DFT results

[PBEsol] AlInBP₃ (space group Pmn2₁, #31), Si_{In} center, 1 in 4 (remark: doubtful): ΔE_sub = 0.2 eV
[r2SCAN] α-Ga₂O₃ (space group R-3c, #167), W_{Ga} center, 1 in 16: ΔE_sub = 3.0 eV